Simulation summary

Calculations on monoclinic P21/c Hf$_{0.5}$Zr$_{0.5}$O$_2$ doped with 6.25% Si on the cation sites (clamped to the polar phase's (001) plane at -3% biaxial strain, in its own lowest orientation, one quasi-random Hf15Zr15Si2O64 cell) with r²SCAN+rVV10 (remark: the monoclinic phase is strongly distorted) yield a volume per cation of 33.61 Å^3 and an average in-plane normal stress, (σ$_1$ + σ$_2$)/2, tension positive of -8.1 GPa.
Calculations on the band of the bend of OH bonded to Si (the 2nd highest in wavenumber of 3 such; one mode per cell) at the reacting site after the step O-SiH2I* + H2O → O-SiH2(OH)* + HI (earlier: SiH2I2 binds at O-H and loses I as HI) on α-cristobalite SiO2(101) with 4.9 single silanols per nm² (1.6 nm² cell) with r²SCAN+rVV10 (remark: such values missed their lab check in r2SCAN+rVV10; the product may have lower forms) yield a ν̃_harm of 1034 1/cm and a ν̃_harm with H replaced by ²H of 782 1/cm.
Calculations on the gas-phase dissociative electron attachment e⁻ + Ge(iPr)Cl3 → GeCl3 + iPr⁻ with PBE0-D3(BJ)//ωB97X-D3(BJ) (remark: not checked against measurements) yield a thermochemical threshold E$_{th}$(0 K) of 3.42 eV.
Calculations on the reaction Zr(PMe3)* + 4 F* → ZrF4(PMe3)(g) at the added Zr atom (originally bonded to 6 F) on β-ZrF$_4$(100) with one extra ZrF$_4$ unit (1.54 nm² cell) with ωB97M-V//r²SCAN+rVV10 (remark: not checked against measurements; a state may be metastable) yield an etch product desorption energy of 2.58 eV.
Calculations on BaRu$_2$P$_2$ [I4/mmm] (r2SCAN structure) with PBEsol + Boltzmann transport with a constant relaxation time (remark: the same calculation in r2SCAN missed its lab check on Hall coefficients for a constant mean free path) yield a low-field Hall coefficient R$_0$ for H ∥ a at T = 295 K of 4.54 ×10⁻¹⁰ m³/C, an ordinary part of the weak-field Hall coefficient at 295 K for H//c (R$_H$ < 0 if electron-like) of -6.40 ×10⁻¹⁰ m³/C and an ordinary Hall effect (OHE) coefficient averaged over orientations at 295 K (weak field, negative for electrons) of 0.895 ×10⁻¹⁰ m³/C.
With scalar-relativistic PBE0, we obtain for the O–Hg pair (neutral atoms, isolated) (lowest electronic state found, head-on collision, by centre-of-mass energy) (remark: not checked against measurements) a minimum internuclear distance at a collision energy of 1 eV of 1.655 angstrom, a minimum internuclear distance at a collision energy of 3 eV of 1.527 angstrom, a minimum internuclear distance at a collision energy of 10 eV of 1.352 angstrom, a minimum internuclear distance at a collision energy of 30 eV of 1.159 angstrom, a minimum internuclear distance at a collision energy of 100 eV of 0.922 angstrom and a minimum internuclear distance at a collision energy of 300 eV of 0.707 angstrom.
Calculations on a surface Hf atom (bonded to 6 O, and to S of the adsorbate; 3.3 Å below the adsorbate-free surface's top heavy atom) beside intact adsorbed PhSH on amorphous HfO2 with 6.7 OH per nm² (coverage 0.84 per nm²) with r²SCAN on r²SCAN+rVV10 geometries (remark: one small patch, and a learned potential made the glass) yield a Bader charge on Hf in the ground state of 2.60 e and a net Bader charge of the core-ionized hafnium atom, core-hole charge included of 2.73 e.
With RPBE on rescaled r²SCAN geometries, we obtain for an additional O atom in a-Ta$_2$N (mean over cells, without zero-point energy) (remark: not checked against measurements; the glass itself settled at a site, which makes this unsure; a most stable site has a host atom moved to another place, and a lower one may have been missed; a learned potential made the glass) an incorporation energy per atom at the most stable site (triplet O$_2$ gas reference) of -3.51 eV.
With ωB97M-V//ωB97X-D3(BJ), we obtain for the gas-phase reaction Al(CH3CH(CH3)O)(CH3)2 + SiH3OSiOSiH3 → Al(Si(CH3)(OSiH3)2)(CH3CH(CH3)O)(CH3) (second reactant: a molecular model of a twofold Si, which is a silylene; surface modeled: silica) an Eckart transmission coefficient for the highest-energy transition state at 100 °C of 1, an Eckart transmission coefficient for the highest-energy transition state at 200 °C of 1, an Eckart transmission coefficient for the highest-energy transition state at 300 °C of 1 and an Eckart transmission coefficient for the highest-energy transition state at 400 °C of 1.
Calculations on the reaction Hf(OiPr)4 → C12H27HfO4* + H* (by C-H scission; Hf(OiPr)4 = tetraisopropoxohafnium) on clean Ru(0001) surface (1.57 nm² cell) with RPBE//r²SCAN+rVV10 (remark: not checked against measurements) yield a reaction energy from the separated reactants to the adsorbed products of 0.81 eV.
Calculations on V_O in amorphous In-Zn-O (In:Zn = 2:1 at. ratio) (168-atom sample no. 5, Fermi level at the conduction band minimum, against ½O2) with DFT-HSE06 (remark: a learned potential made the glass; not checked against measurements; corrected for the glass's own relaxation) yield a sum of the lowest formation energy and the long-range migration barrier, charge +2 of 2.26 eV.
Calculations on a free-standing 0.6 nm diameter [2-1-10] nanowire of WC [P$\bar{6}$m2] (8 atoms per repeat, as W4C4, 300 K, current along the wire) with DFT-r2SCAN (remark: not checked against measurements) yield a ballistic Landauer conductance at μ − E$_F$ = -0.2 eV of 3.77 G₀, a ballistic Landauer conductance at μ − E$_F$ = -0.1 eV of 4.45 G₀, a ballistic Landauer conductance at μ − E$_F$ = +0.1 eV of 3.60 G₀ and a ballistic Landauer conductance at μ − E$_F$ = +0.2 eV of 2.26 G₀.
With r²SCAN+rVV10, we obtain for HfCp(NMe2)3 adsorbed on Si0.5Ge0.5(100)-(2×1), with one H on each dimer atom (coverage 0.82 per nm², intact) (remark: one random arrangement of the alloy) a minimum non-bonding separation of adsorbate Hf from surface H of 3.37 angstrom, a largest adsorption-induced change in Hf-C bond length of -0.028 angstrom and a largest adsorption-induced change in Hf-N bond length of 0.017 angstrom.
Calculations on scission of surface-bound AlH(CH$_3$) into surface-bound AlH and CH$_3$ on the Al/Ir termination of IrAl(110) with rev-vdW-DF2 (remark: the barrier may be far too high, as the path may not begin at the reactant's lowest pose; an earlier saddle may be higher) yield a breaking Al-C bond distance at the TS of 3.54 angstrom, an absolute value of the transition-state imaginary frequency, frozen slab of 178 1/cm, a q$_{ads}$(TS), net Bader charge of 0.82 e and a ΔE$_{ZPE}$‡ for the forward reaction of -0.05 eV.
Calculations on V_O near the a-ZrO$_2$/a-Al$_2$O$_3$ interface (5.7 Å into the amorphous ZrO2 from interface 1, at a site bonded to 3 Zr) with DFT-HSE06 (remark: one site in one model) yield a spin-only total magnetic moment of the supercell, charge state +2 of 0.00 Bohr magnetons and a minimum Zr–Zr distance across the vacancy (q = +2) of 3.87 angstrom.
With scalar-relativistic r²SCAN, we obtain for the B–Ag pair (neutral atoms, isolated) (lowest electronic state found) a highest occupied molecular orbital energy at a separation of 1.5 Å of -4.82 eV, a highest occupied molecular orbital energy at a separation of 1.6 Å of -4.85 eV and a highest occupied molecular orbital energy at a separation of 1.8 Å of -4.88 eV.
Calculations on Ga on Si's site next to interstitial Fe in diamond cubic Si [Fd-3m] (charge +1, spin 2, about Cs symmetry, nucleus: Si with 4 Si at 2.35 to 2.42 Å and 1 Fe at 2.46 Å, 2.46 Å from the atom with the most spin, mean of 2 alike) with r²SCAN on HSE06 geometries (remark: the isotropic part lacks core polarization) yield an isotropic hyperfine interaction with the ²⁹Si nucleus of -0.26 MHz and an anisotropic ²⁹Si hyperfine constant b (A∥ = a + 2b) of 1.22 MHz.
Calculations on the initial uptake of bis(ethylbenzene)molybdenum after the inhibitor (dimethylamino)trimethylsilane (100 Pa; a layer with a one-molecule gap in each cell wherever it stays) on adsorbate-free Mo(110) against non-crystalline Si$_3$N$_4$ with 4.3 NH$_2$ and 4.3 NH per square nanometre (precursor at 10 Pa) with transition-state theory on optB88-vdW//r²SCAN+rVV10 (no better than guessing on published processes) (remark: r2SCAN+rVV10 missed its lab check on sticking probabilities; first steps on ideal surfaces, not a film's selectivity; one patch of a glass that a learned potential made; the slab has a lower form; this approach missed its lab check on selectivity; uptake on Mo(110) may be too high; uptake on Si3N4 is rough) yield an orders of magnitude by which uptake on Mo(110) is faster than on Si$_3$N$_4$ at 150 °C of 14.7, an orders of magnitude by which uptake on Mo(110) is faster than on Si$_3$N$_4$ at 250 °C of 13.2 and an orders of magnitude by which uptake on Mo(110) is faster than on Si$_3$N$_4$ at 350 °C of 12.2.
With scalar-relativistic r²SCAN, we obtain for an isolated pair of neutral Si and W atoms (lowest electronic state found, spin-unrestricted) (remark: spin-contaminated, so the true ground state's may differ) a number of unpaired electrons (n$_α$ − n$_β$) at r = 0.45 Å of 0.00.
With r²SCAN with half a core hole, we obtain for an O atom (neighbours Zn at 1.98 Å (which has 4 O), In at 2.08 Å (5 O), In at 2.13 Å (4 O), Ga at 2.32 Å (4 O); 2.23 Å from the defect) at an O vacancy (charge 0; the missing O was bonded to 1 In, 2 Ga and 1 Zn; nearest metals Ga at 1.5 Å, Ga at 1.7 Å, Zn at 2.2 Å, In at 2.4 Å and Ga at 3.5 Å) in amorphous InGaZnO$_4$ (remark: such values missed their lab check; a learned potential made the glass) a defect-induced shift of the same atom's O K-edge onset of -0.14 eV and a centre-of-gravity shift of the O K-edge absorption spectrum with respect to the same atom in the defect-free cell of -0.16 eV.
Calculations on an H atom (of a hydroxyl; nearest O at 1.003 and 1.70 Å; its O has Ga at 1.88 Å (which has 4 O), Zn at 1.98 Å (4 O), Zn at 2.24 Å (5 O)) at interstitial H (charge +1; as a hydroxyl; nearest metals Ga at 2.4 Å, Zn at 2.5 Å, Zn at 2.5 Å, Zn at 2.6 Å and Zn at 2.8 Å) in amorphous gallium zinc oxide with an atomic Ga:Zn ratio of 1:2 with HSE06 on r²SCAN geometries (remark: such values missed their lab check, which had only other elements; a learned potential made the glass; includes a lasting rearrangement of the glass) yield a C_Q(²H) of 0.187 MHz and a quadrupole asymmetry parameter η of 0.07.
Calculations on Mg$_3$Pd [P6$_3$/mmc] (r2SCAN structure) with LAK yield a ballistic conductance per unit area across the (0001) plane of 0.812 ×10¹⁵ S/m², a ballistic conductance per unit area across the (10$\bar{1}$0) plane of 0.752 ×10¹⁵ S/m², a ballistic conductance per unit area across the (11$\bar{2}$0) plane of 0.731 ×10¹⁵ S/m² and a ballistic conductance per unit area across the (10$\bar{1}$1) plane of 0.789 ×10¹⁵ S/m².
With DFT-r2SCAN, we obtain for CdTe [F$\bar{4}$3m] (in shear on (111) along [1-10], other stresses relaxed) a min. phonon freq. (35% shear strain, small-supercell q-points, excl. Γ acoustic modes, imaginary if < 0) of 0.59 THz.
With r²SCAN+rVV10, we obtain for H-capped diamond(111) (one H on every first-layer C) with adsorbed SiCl$_4$ (coverage 1.14 per nm², intact) (remark: not checked against measurements) an energy of adsorption, negative when adsorption is favorable of -0.35 eV.
Calculations on CH$_3$CH bound to the silicon-terminated (10$\bar{1}$1) face of hexagonal-phase MoSi$_2$ with RPBE//rev-vdW-DF2 (remark: the same calculation in rev-vdW-DF2 missed its lab check) yield a formation energy with CH$_4$(g) and H$_2$(g) as reference states of 1.55 eV.
With DFT-r2SCAN, we obtain for bcc Mo(110) under a thin melt-quenched Ta layer (layer of 28 atoms per nm², mean of 2 samples, 112 Å² surface cell) (remark: a learned potential made the layer; the samples are probably one ordered structure) a mean length of the Mo–Ta bonds joining the added atoms to the substrate of 3.00 angstrom.
With ωB97M-V//ωB97X-D3(BJ), we obtain for the gas-phase dissociation HfCl3(dmp)⁻ → HfCl3 + dmp⁻ (dmp: 3-dimethylaminopropyl) (remark: not checked against measurements) a dissociation energy at 0 K of 4.56 eV.
With r²SCAN on HSE06 geometries, we obtain for a nitrogen substitutional on oxygen (NO) in zincite (ZnO) (charge +1, spin 1, about C1 symmetry, nucleus: Zn with 3 O at 1.93 to 1.96 Å and 1 N at 2.01 Å, 2.01 Å from the atom with the most spin, mean of 2 alike) (remark: this charge is never the stable one; the isotropic part lacks core polarization) a ⁶⁷Zn Fermi contact parameter a of -20.5 MHz and a b(⁶⁷Zn) (hyperfine convention A∥ = a + 2b) of 2.30 MHz.
Calculations on Ca on Al's site in alpha-Al2O3 [R-3c] (net spin 2 μB at charge +1 and 1 μB at charge 0) with DD-r²SCAN (remark: such values missed their lab check) yield an emission bandwidth at 0 K for electron capture by a center of charge +1 of 0.87 eV.
Calculations on the (112) slab of tetragonal WSi$_2$ with one C atom substituted at the W site 5.1 Å below its Si-terminated surface (C relaxes off the site) with rev-vdW-DF2 (remark: metastable, as a structure with a displaced host atom lies lower) yield a C height above the topmost atoms of the clean surface of -4.99 angstrom, an off-center displacement of C of 1.21 angstrom, a d$_{min}$(C–Si) of 1.85 angstrom, a Bader effective charge of C of -2.41 e and a max. host atom displacement of 1.12 angstrom.
Calculations on the reaction [C6H6N]* + TiCl4 → Cl* + [C6H6N]TiCl3 at a full inhibitor layer of aniline (bound by aniline + OH* → C6H6N* + H2O; 2.7 per nm²), less one molecule per cell, on OH-terminated amorphous TiO$_2$ (4.1 OH nm⁻²) (1.46 nm² cell) with HSE06-D3(BJ)//r²SCAN+rVV10 (remark: not checked against measurements; in the adsorbed product the ligand only bridges to the surface; one patch of a glass that a learned potential made) yield a reaction energy from the separated reactants to the adsorbed products of -1.29 eV.
Calculations on gaseous Cu(C2H4) (name: (ethylene)copper) with binary-encounter-Bethe (BEB) theory on Hartree-Fock orbitals with an ωB97M-V threshold (remark: not checked against measurements; Hartree-Fock's electronic state may differ from DFT's) yield an electron-impact total ionization cross section (TICS) at 8 eV of 0.695 Å², an electron-impact total ionization cross section (TICS) at 10 eV of 1.34 Å², an electron-impact total ionization cross section (TICS) at 12 eV of 1.85 Å², an electron-impact total ionization cross section (TICS) at 15 eV of 2.67 Å², an electron-impact total ionization cross section (TICS) at 20 eV of 4.11 Å² and an electron-impact total ionization cross section (TICS) at 30 eV of 6.25 Å².